With r²SCAN, we obtain for an In atom (bonded to 6 O; 3.88 Å from the defect) at an O vacancy (charge 0; the missing O was bonded to 1 In and 2 Ga; nearest metals In at 1.5 Å, Ga at 1.9 Å, In at 3.2 Å, Ga at 3.2 Å and Ga at 3.4 Å) in amorphous InGaO_x (In/Ga = 2/1) (remark: not checked against measurements; a learned potential made the glass; includes a lasting rearrangement of the glass; with the core hole its sign may differ) an initial-state indium 1s core-electron binding energy minus its mean value in the film without defects of -0.14 eV and an initial-state In 1s core-level binding energy shift relative to the same atom in the defect-free structure of -0.05 eV.
With PBEsol at r2SCAN's lattice, we obtain for a F substitutional on As in AsGa (charge +2, C2v symmetry, atom: the defect's F, with 2 Ga as neighbours) a highest local vibrational mode (LVM) frequency with only this atom allowed to move (64-site supercell, single-k-point sampling) of 225 cm⁻¹.
With r2SCAN+rVV10, we obtain for the reaction Si-C + CH3OH → Si-OCH3 + H-C of one molecule with one Si-C bond in amorphous SiBCN containing 8 atomic percent hydrogen (modeled as Si₂₈B₂₄N₅₄C₈H₁₀) (for one 1.82 Å bond between the attacked Si (bound to 3 N, 1 C) and the leaving C (bound to 1 B, 2 Si, at 106° and 133° to the bond), selected for a low-energy transition state) (remark: not checked against measurements; the glass is a bond-switching model; other bonds change too; this glass's gap and easiest reactions may be those of defects; counted from a lower form of the glass) a ΔE(free molecule + empty glass → pre-reaction complex) of -0.79 eV.
Calculations on interstitial Pt in alpha-Al2O3 [R-3c] (net spin 1 μB at charge -1 and 0 μB at charge -2, in a metastable form at charge -2) with HSE06 + one-dimensional multiphonon theory (remark: one charge is never the lowest (negative U); depends on where the coupling is taken; such values missed their lab check badly, and real capture can be far faster) yield an electron trapping cross-section at 300 K, direct multiphonon mechanism, trap charge -1 before capture of 4.1e-16 cm², an electron trapping cross-section at 150 K, direct multiphonon mechanism, trap charge -1 before capture of 8.8e-17 cm², an electron trapping cross-section at 450 K, direct multiphonon mechanism, trap charge -1 before capture of 9.1e-16 cm², a direct multiphonon rate coefficient for electron capture at T = 300 K into the defect with initial charge q = -1 of 7.7e-09 cm³/s and an E_a of the electron capture cross section around 300 K, defect initially in charge state -1 of 0.05 eV.
Calculations on layered hexagonal AlN alloyed with Mg and W (25% and 8.33% of the cation sublattice, respectively), flat layers imposed (cell and ions relaxed to zero stress, single Al₃₂Mg₁₂W₄N₄₈ SQS cell) with r2SCAN+rVV10 yield a volume/cation of 20.97 Å3 and an axial ratio c/a of 1.239.
With r²SCAN, we obtain for an O atom (bonded to 4 In; 3.83 Å from the defect) at interstitial H (charge +1; as a hydroxyl; nearest metals In at 2.6 Å, In at 2.6 Å, In at 2.6 Å, In at 2.8 Å and Zn at 2.8 Å) in amorphous In-Zn oxide (In:Zn = 5:1) (remark: not checked against measurements; a learned potential made the glass; includes a lasting rearrangement of the glass; without the cell's charged background, about 0.2 eV higher per unit of positive charge; with the core hole its sign may differ) an initial-state oxygen 1s core-electron binding energy minus its mean value in the film without defects of 0.02 eV and an initial-state O 1s core-level binding energy shift relative to the same atom in the defect-free structure of -0.07 eV.
Calculations on wurtzite CdS (P63mc) with Cl on 2.78% of the S sites (5.5×10²⁰ cm⁻³) (periodic array of neutral dopants, at the undoped r2SCAN+rVV10 lattice, no spin-orbit coupling) with r²SCAN (remark: the same calculation in HSE06 missed its lab check) yield an electron optical mass parallel to c for the rigid-band host at equal carrier concentration of 0.354 m_0 and an optical effective mass perpendicular to the c axis (undoped host, rigid bands, same electron concentration) of 0.387 m_0.
With ωB97M-V//ωB97X-D3(BJ), we obtain for the gas-phase dissociation CoH(iPr-amd)⁻ → Co(iPr-amd) + H⁻ (iPr-amd: N,N'-diisopropylacetamidinato) (remark: not checked against measurements) an energy of dissociation at 0 K of 2.98 eV.
Calculations on a Si dangling bond (backed by two Si and one Ge) with Sb in place of the Si near the interface of SiO2 on Si0.5Ge0.5(001) strained to Si (Si₀.₅Ge₀.₅ side of interface 2, d = 0.8 Å) with HSE06 (remark: one site in one model; not checked against measurements) yield a passivation reaction energy (negative if exothermic) exchanging atoms with rhombohedral Sb and Si (Fermi level at mid-gap of Si0.5Ge0.5) of -1.06 eV.
With LAK on r2SCAN geometries, we obtain for an O atom (bonded to 1 In and 2 Ga; 3.98 Å from the defect) at interstitial H (charge -1; as H on metal; nearest metals Ga at 1.8 Å, In at 1.9 Å, Ga at 2.2 Å, Ga at 3.2 Å and Ga at 3.3 Å) in In-Ga-Zn oxide (amorphous, 1:4:1 metal atomic ratio) (remark: such values missed their lab check; a learned potential made the glass; usually not the lowest form at this charge; includes a lasting rearrangement of the glass) a ¹⁷O C_Q of 5.00 MHz.
With rev-vdW-DF2, we obtain for interstitial oxygen just below the silicon-terminated (10-12) surface of NbSi₂ (oxygen overlayer of 9.8 atoms/nm² (10 per cell), most loosely bound atom at its most stable interstitial site within a depth of 2.15 Å, others left adsorbed) (remark: the layer reconstructs the surface, and other reconstructions may be lower; metastable, as a structure with another adatom moved lies lower) an O height above the topmost atoms of the clean surface of -0.85 Å, a distance between O and the closest Si atom of 1.64 Å, a distance between O and the closest Nb atom of 2.13 Å, a distance from O to its nearest O neighbor in the adlayer of 2.56 Å and a QTAIM charge of O of -1.46 e.
With HSE06 on r2SCAN geometries, we obtain for an H atom (neighbours Ga at 1.63 Å (which has 3 O), Zn at 1.78 Å (3 O), In at 2.37 Å (4 O); nearest O at 2.69 and 2.90 Å) at an O vacancy holding two H (charge 0; as two H on metals; the missing O was bonded to 1 In, 1 Ga and 1 Zn; nearest metals Ga at 1.7 Å, Zn at 2.1 Å, In at 2.2 Å, Zn at 3.4 Å and Ga at 3.5 Å) in In-Ga-Zn oxide (amorphous, 2:1:2 metal atomic ratio) (remark: such values missed their lab check, which had only other elements; a learned potential made the glass) a quadrupolar coupling C_Q(²H) of 0.063 MHz and a quadrupolar asymmetry of 0.50.
Calculations on the reaction NiCl2(CO)2* + 2 H* (on O) → Ni vacancy holding 2 H + NiCl2(CO)2(g) at a top Ni atom (originally bonded to 5 O) on bare NiO(100) (1.38 nm² cell) with RPBE//r2SCAN+rVV10 (remark: not checked against measurements; a state may be metastable; another spin state is close in energy; electrons also move or pair) yield a desorption energy (E_des) of the etch product of 1.15 eV.
With HSE06-D3(BJ) on r2SCAN+rVV10 geometries, we obtain for one chlorine atom on suspended defect-free monolayer 1H-MoS₂ (landing-site geometry) a net spin moment of 1 μ_B and a calculated zone-center energy gap in a periodic sheet of 81 atoms of 1.42 eV.
Calculations on Rh(100) with adsorbed cyclo-CH₂CH₂CH₂CH₂CH with rev-vdW-DF2 (remark: some starts fell apart, so it may be short-lived) yield a Bader charge on the adsorbate (net) of -0.02 e, an adsorption-induced work function change at a coverage of one adsorbate per 1.16 nm² of -0.73 eV and a maximum harmonic vibrational wavenumber of the adsorbate of 2995 cm⁻¹.
With r2SCAN+rVV10//rev-vdW-DF2, we obtain for AlClI3 adsorbed on Al/Cu-terminated θ-CuAl2(101) (remark: the same calculation in rev-vdW-DF2 missed its lab check; some starts fell apart, so it may be short-lived) an E_form using solid Al and HCl, HI and H₂ gases as references of -5.78 eV.
With r2SCAN + one-dimensional multiphonon theory with HSE06 coupling, we obtain for interstitial Ru in 4H-SiC [P63mc] (net spin 1 μB at charge +1 and 0 μB at charge 0, in a metastable form at charge +1) (remark: one charge is never the lowest (negative U); from an extrapolated curve; other routes probably dominate; depends on where the coupling is taken; such values missed their lab check badly, and real capture can be far faster) a direct nonradiative multiphonon hole capture cross section at T = 300 K, initial charge state 0 of 2.7e-18 cm².
With ωB97M-V without VV10//ωB97X-D3(BJ), we obtain for gaseous SeCl(NiPr2) (name: chloro(diisopropylamido)selenium) (remark: not checked against measurements) a rotationally averaged electronic polarisability in the static limit of 18.8 Å3.
With rev-vdW-DF2//r2SCAN+rVV10, we obtain for the ligand transfer F* + SiBr4 → Br* + SiFBr3, which hands Br to a top Al atom (originally bonded to 4 F and 2 O) on amorphous-phase AlOF (surface area of 1.39 nm² per cell) (remark: not checked against measurements; one site of one small amorphous model; the starting site has a lower form) a ΔE_ads before reaction (negative if bound) of -0.55 eV, an energy of the separated products relative to the separated reactants of -0.12 eV and an energy of the adsorbed product state with respect to the separated reactants of 0.18 eV.
With r2SCAN with HSE06 band edges, we obtain for interstitial Cr in HfO₄Zr [P-1] (chemically ordered alloy, growth conditions giving the lowest formation energy, Δμ(Cr) = 0 eV with respect to elemental Cr) (remark: a lower state may be missing; not checked against measurements) a defect formation energy at the valence band maximum (q = -4) of 25.03 eV and a ΔH_f (E_F = E_VBM + E_g/2) of 0.99 eV.
Calculations on Pt on Ga's site in CuAu-I ordered InGaAs2 [P-4m2] (an ordered alloy, in its lowest form at each charge) with HSE06 (remark: not checked against measurements) yield a ΔE^f (q = -1, E_F = E_v, hydrostatic, ΔV/V_0 = -1.5%) of -22 meV, a ΔE^f (q = -1, E_F = E_v, hydrostatic, ΔV/V_0 = +1.5%) of 21 meV, an E_form(ε_biax = -2%) − E_form(ε_biax = 0), (001) plane, q = -1, E_F = E_V of 173 meV, an E_form(ε_biax = +2%) − E_form(ε_biax = 0), (001) plane, q = -1, E_F = E_V of -192 meV, a formation energy at -1% strain under uniaxial stress along [100] (tetragonal axes) relative to the unstrained crystal, charge state -1, energetically most favourable orientation, Fermi level at the valence band maximum of 3 meV and a formation energy at +1% strain under uniaxial stress along [100] (tetragonal axes) relative to the unstrained crystal, charge state -1, energetically most favourable orientation, Fermi level at the valence band maximum of -75 meV.
Calculations on the reaction GeH3SiH3(g) + H* → GeH3* + SiH4(g) (exchange with a surface group; the molecule's Ge atom gives one of its own H atoms to the leaving group, and takes the surface's) at a surface Ge atom next to Si on H-covered Si(001)-2×1 (2.36 nm² cell) with transition-state theory on rev-vdW-DF2//r2SCAN+rVV10 (remark: not checked against measurements) yield a log10(k/s⁻¹) from the adsorbed state at 800 °C of 7.2 and a log10(k/s⁻¹) from the adsorbed state at 1000 °C of 8.2.
With PBEsol on HSE06 geometries, we obtain for a Sr substitutional on Al in AlN (charge +1, spin 1, about Cs symmetry, nucleus: Al with 4 N at 1.87 to 1.90 Å, 4.5 Å from the atom with the most spin, mean of 2 alike) (remark: the isotropic part lacks core polarization) an isotropic component of the aluminum-27 hyperfine interaction of 1.96 MHz and a ²⁷Al dipolar hyperfine coupling b (A_∥ = a_iso + 2b) of 0.94 MHz.
Calculations on adsorbed HF on Co/Si-terminated CoSi₂(110) with optB88-vdW//rev-vdW-DF2 (remark: the same calculation in rev-vdW-DF2 missed its lab check on binding energies) yield a G_ads (harmonic), 10 Pa, 200 °C of 0.69 eV, a G_ads (harmonic), 10 Pa, 300 °C of 0.87 eV and a G_ads (harmonic), 10 Pa, 400 °C of 1.05 eV.